When substitutional Ga on the Ru sublattice at an anti-phase boundary on (112) in RuAl in Pm-3m, cubic (fault vector 1/2[11-1], slid laterally off the ideal configuration) is calculated with r²SCAN (remark: not checked against measurements), the segregation energy at the site closest to the fault plane (negative = bound) is -0.525 eV.